{"compound": "SrSnO₃ (strontium tin oxide)", "space_group": "Imma, No. 74", "system": "-1% isotropic strain within the (100) plane", "method": "DFT (r2SCAN)", "onset of strong absorption (10 per μm) [eV]": 4.198, "reflectance at 589 nm [%]": 11.19, "refractive index at 589 nm": 2.006, "extinction coefficient at 589 nm": 0.000, "refractive index at 193 nm": 2.274, "extinction coefficient at 193 nm": 0.317}
{"compound": "Zr2SiGeO8", "space_group": "I-4m2", "method": "TPSS", "onset of strong absorption (10 per μm) [eV]": 5.057, "reflectance at 589 nm [%]": 12.90, "refractive index at 589 nm": 2.121, "extinction coefficient at 589 nm": 0.000, "refractive index at 193 nm": 2.393, "extinction coefficient at 193 nm": 0.994}
{"compound": "Ca₂TiSe₄", "space_group": "Cmmm, No. 65", "method": "GW (G₀W₀@r2SCAN)", "onset of strong absorption (10 per μm) [eV]": 2.153, "reflectance at 589 nm [%]": 26.61, "refractive index at 589 nm": 3.066, "extinction coefficient at 589 nm": 0.423, "refractive index at 193 nm": 2.238, "extinction coefficient at 193 nm": 1.223}
{"compound": "LiAg2Cl3", "space_group": "Fmmm", "method": "DFT (r2SCAN)", "onset of strong absorption (10 per μm) [eV]": 4.007, "reflectance at 589 nm [%]": 12.08, "refractive index at 589 nm": 2.065, "extinction coefficient at 589 nm": 0.000, "refractive index at 193 nm": 2.054, "extinction coefficient at 193 nm": 0.736}
{"compound": "GdGaO3", "space_group": "Pm-3m", "method": "TPSSh", "remark": "doubtful: the result may have an error that comes from the set-up or the analysis", "onset of strong absorption (10 per μm) [eV]": 4.473, "reflectance at 589 nm [%]": 13.32, "refractive index at 589 nm": 2.150, "refractive index at 193 nm": 2.513, "extinction coefficient at 193 nm": 0.226}
{"compound": "CO₂ (carbon dioxide)", "space_group": "P4₂/mnm, No. 136", "method": "PBEsol+D3(BJ)", "onset of strong absorption (10 per μm) [eV]": 8.025, "reflectance at 589 nm [%]": 4.484, "refractive index at 589 nm": 1.537, "extinction coefficient at 589 nm": 0.000, "refractive index at 193 nm": 1.820, "extinction coefficient at 193 nm": 0.000, "experiment": "CO2 (cubic): refractive index 1.4 (at 589 nm, solid CO2)"}
{"compound": "CsNa2Au3Sb2", "space_group": "R-3m", "method": "hybrid DFT (HSE06)", "onset of strong absorption (10 per μm) [eV]": 1.608, "reflectance at 589 nm [%]": 41.20, "refractive index at 589 nm": 4.000, "extinction coefficient at 589 nm": 1.487, "refractive index at 193 nm": 1.171, "extinction coefficient at 193 nm": 1.329}
{"compound": "AgGaSe₂ (silver gallium diselenide)", "space_group": "P4₂/m, No. 84", "method": "DFT (PBEsol)", "onset of strong absorption (10 per μm) [eV]": 2.745, "reflectance at 589 nm [%]": 22.73, "refractive index at 589 nm": 2.822, "extinction coefficient at 589 nm": 0.000, "refractive index at 193 nm": 1.933, "extinction coefficient at 193 nm": 2.012, "experiment": "AgGaSe2 (chalcopyrite, I-42d): refractive index 2.6 (mid-infrared)"}
{"compound": "Mg2Cd5S5Se2", "space_group": "Cm", "method": "DFT (r2SCAN)", "onset of strong absorption (10 per μm) [eV]": 3.285, "reflectance at 589 nm [%]": 18.53, "refractive index at 589 nm": 2.500, "extinction coefficient at 589 nm": 0.152, "refractive index at 193 nm": 2.184, "extinction coefficient at 193 nm": 1.554}
{"compound": "4H-SnS2", "space_group": "P63mc", "system": "at 4 GPa", "method": "TASK", "onset of strong absorption (10 per μm) [eV]": 2.989, "reflectance at 589 nm [%]": 23.12, "refractive index at 589 nm": 2.852, "extinction coefficient at 589 nm": 0.001, "refractive index at 193 nm": 3.197, "extinction coefficient at 193 nm": 1.536, "experiment": "SnS2 (P-3m1) at ambient pressure: refractive index 2.16 (at 589 nm, least principal value)"}
{"compound": "Pb₃HgSe₂Te₂", "space_group": "Amm2, No. 38", "method": "mBJ", "onset of strong absorption (10 per μm) [eV]": 1.607, "reflectance at 589 nm [%]": 48.55, "refractive index at 589 nm": 4.869, "extinction coefficient at 589 nm": 1.847, "refractive index at 193 nm": 1.277, "extinction coefficient at 193 nm": 1.599}
{"compound": "CsK₂Au₃Sb₂", "space_group": "R3̄m, No. 166", "method": "OFR2", "onset of strong absorption (10 per μm) [eV]": 1.754, "reflectance at 589 nm [%]": 42.18, "refractive index at 589 nm": 4.133, "extinction coefficient at 589 nm": 1.499, "refractive index at 193 nm": 1.184, "extinction coefficient at 193 nm": 1.343}
{"compound": "wolframite-type zinc molybdenum oxide", "method": "DFT (PBEsol)", "onset of strong absorption (10 per μm) [eV]": 2.776, "reflectance at 589 nm [%]": 25.70, "refractive index at 589 nm": 3.056, "extinction coefficient at 589 nm": 0.008, "refractive index at 193 nm": 2.087}
{"compound": "BaZrF₆ (barium fluorozirconate)", "space_group": "Fm3̄m, No. 225", "system": "-2.25% (110) biaxial strain, out-of-plane dimension fixed", "method": "DFT (r2SCAN)", "onset of strong absorption (10 per μm) [eV]": 8.216, "reflectance at 589 nm [%]": 2.716, "refractive index at 589 nm": 1.395, "extinction coefficient at 589 nm": 0.000, "refractive index at 193 nm": 1.530, "extinction coefficient at 193 nm": 0.000}
{"compound": "N", "space_group": "P63/mmc", "method": "MN15-L", "onset of strong absorption (10 per μm) [eV]": 8.872, "reflectance at 589 nm [%]": 2.544, "refractive index at 589 nm": 1.380, "extinction coefficient at 589 nm": 0.000, "refractive index at 193 nm": 1.500, "extinction coefficient at 193 nm": 0.000, "experiment": "N2 (solid): refractive index 1.22 (at 488 nm, 60 K)"}
{"compound": "ordered Y₃Sc₀.₅Ga₀.₅N₄", "space_group": "P2/m, No. 10", "method": "GW (G₀W₀@HSE06)", "onset of strong absorption (10 per μm) [eV]": 2.139, "reflectance at 589 nm [%]": 29.82, "refractive index at 589 nm": 3.346, "extinction coefficient at 589 nm": 0.427, "refractive index at 193 nm": 2.577, "extinction coefficient at 193 nm": 1.156}
{"compound": "BaPb2Te3", "space_group": "P-3m1", "system": "+1% biaxial strain in the (0001) plane, other dimensions held", "method": "DFT-LDA", "onset of strong absorption (10 per μm) [eV]": 1.744, "reflectance at 589 nm [%]": 53.76, "refractive index at 589 nm": 5.830, "extinction coefficient at 589 nm": 1.947, "refractive index at 193 nm": 1.415, "extinction coefficient at 193 nm": 1.244}
{"compound": "CdBe₇S₅Se₃", "space_group": "P3m1, No. 156", "method": "r2SCAN+rVV10", "onset of strong absorption (10 per μm) [eV]": 4.732, "reflectance at 589 nm [%]": 17.99, "refractive index at 589 nm": 2.473, "extinction coefficient at 589 nm": 0.000, "refractive index at 193 nm": 3.816, "extinction coefficient at 193 nm": 1.487}
{"compound": "PdTeO3", "space_group": "P21/m", "system": "+2% biaxial strain in the (001) plane, other dimensions held", "method": "rev-vdW-DF2", "onset of strong absorption (10 per μm) [eV]": 1.735, "reflectance at 589 nm [%]": 27.85, "refractive index at 589 nm": 2.947, "extinction coefficient at 589 nm": 0.872, "refractive index at 193 nm": 1.663, "extinction coefficient at 193 nm": 1.434}
{"compound": "Zn₅HgSe₆", "space_group": "P1, No. 1", "method": "DFT (r2SCAN)", "onset of strong absorption (10 per μm) [eV]": 2.464, "reflectance at 589 nm [%]": 30.51, "refractive index at 589 nm": 3.451, "extinction coefficient at 589 nm": 0.227, "refractive index at 193 nm": 1.839, "extinction coefficient at 193 nm": 2.209}
{"compound": "ZnSiP₂ (zinc silicon diphosphide)", "space_group": "Pna2₁, No. 33", "system": "-0.75% [100] uniaxial strain", "method": "DFT (r2SCAN)", "onset of strong absorption (10 per μm) [eV]": 2.981, "reflectance at 589 nm [%]": 30.65, "refractive index at 589 nm": 3.480, "extinction coefficient at 589 nm": 0.001, "refractive index at 193 nm": 1.783, "extinction coefficient at 193 nm": 2.747, "experiment": "unstrained ZnSiP2 (I-42d): refractive index 3.31 (at 600 nm, in the basal plane, 300 K)"}
{"compound": "B-type yttrium(III) oxide", "system": "under an applied pressure of 20 GPa", "method": "DFT (r2SCAN)", "onset of strong absorption (10 per μm) [eV]": 5.689, "reflectance at 589 nm [%]": 12.15, "refractive index at 589 nm": 2.070, "extinction coefficient at 589 nm": 0.000, "refractive index at 193 nm": 2.696, "extinction coefficient at 193 nm": 0.423, "experiment": "Y2O3 (B-type, C2/m) at ambient pressure: refractive index 1.97 (at 589 nm, only one index listed)"}
{"compound": "LiHSe (lithium hydroselenide)", "space_group": "Cc, No. 9", "method": "WC", "onset of strong absorption (10 per μm) [eV]": 4.332, "reflectance at 589 nm [%]": 13.14, "refractive index at 589 nm": 2.138, "extinction coefficient at 589 nm": 0.000, "refractive index at 193 nm": 2.474, "extinction coefficient at 193 nm": 1.772}
{"compound": "HfSn₄S₄Se₆", "space_group": "P3m1, No. 156", "method": "r2SCAN+rVV10", "onset of strong absorption (10 per μm) [eV]": 2.142, "reflectance at 589 nm [%]": 32.30, "refractive index at 589 nm": 3.578, "extinction coefficient at 589 nm": 0.429, "refractive index at 193 nm": 2.185, "extinction coefficient at 193 nm": 2.593}
{"compound": "TiO2", "space_group": "P63/mmc", "method": "DFT (PBEsol)", "onset of strong absorption (10 per μm) [eV]": 3.565, "reflectance at 589 nm [%]": 10.31, "refractive index at 589 nm": 1.946, "extinction coefficient at 589 nm": 0.000, "refractive index at 193 nm": 1.673, "extinction coefficient at 193 nm": 0.490, "experiment": "TiO2 (anatase, I41/amd): refractive index 2.52"}
{"compound": "InB₄N₅", "space_group": "Imm2, No. 44", "method": "mTASK", "onset of strong absorption (10 per μm) [eV]": 4.942, "reflectance at 589 nm [%]": 14.29, "refractive index at 589 nm": 2.216, "extinction coefficient at 589 nm": 0.000, "refractive index at 193 nm": 2.314, "extinction coefficient at 193 nm": 0.467}
{"compound": "SrPbPI", "space_group": "Pmm2, No. 25", "system": "keeping the SrPbPBr lattice", "method": "rVV10", "onset of strong absorption (10 per μm) [eV]": 1.591, "reflectance at 589 nm [%]": 30.93, "refractive index at 589 nm": 3.254, "extinction coefficient at 589 nm": 0.864, "refractive index at 193 nm": 1.150, "extinction coefficient at 193 nm": 1.436}
{"compound": "Al3GaO4", "space_group": "C2", "system": "+2% biaxial strain in the (001) plane, other dimensions held", "method": "hybrid DFT (HSE06)", "onset of strong absorption (10 per μm) [eV]": 3.805, "reflectance at 589 nm [%]": 11.04, "refractive index at 589 nm": 1.995, "extinction coefficient at 589 nm": 0.000, "refractive index at 193 nm": 1.795, "extinction coefficient at 193 nm": 0.637}
{"compound": "Sr₂SeI₂", "space_group": "P3̄m1, No. 164", "method": "HSE06+D3(BJ)", "onset of strong absorption (10 per μm) [eV]": 4.523, "reflectance at 589 nm [%]": 11.57, "refractive index at 589 nm": 2.031, "extinction coefficient at 589 nm": 0.000, "refractive index at 193 nm": 2.568, "extinction coefficient at 193 nm": 0.900}
{"compound": "PbGe2SSe2", "space_group": "Imm2", "method": "LAK", "onset of strong absorption (10 per μm) [eV]": 1.796, "reflectance at 589 nm [%]": 43.74, "refractive index at 589 nm": 4.270, "extinction coefficient at 589 nm": 1.609, "refractive index at 193 nm": 1.141, "extinction coefficient at 193 nm": 2.266}
{"compound": "ordered Cd₀.₂₅Mg₀.₇₅O", "space_group": "Pmm2, No. 25", "method": "mBJ", "onset of strong absorption (10 per μm) [eV]": 4.636, "reflectance at 589 nm [%]": 5.856, "refractive index at 589 nm": 1.639, "extinction coefficient at 589 nm": 0.000, "refractive index at 193 nm": 1.639, "extinction coefficient at 193 nm": 0.255}
{"compound": "thortveitite-type magnesium diarsenate", "system": "+2% [010] uniaxial strain", "method": "PBEsol0", "onset of strong absorption (10 per μm) [eV]": 7.115, "reflectance at 589 nm [%]": 6.268, "refractive index at 589 nm": 1.668, "extinction coefficient at 589 nm": 0.000, "refractive index at 193 nm": 1.912, "extinction coefficient at 193 nm": 0.043}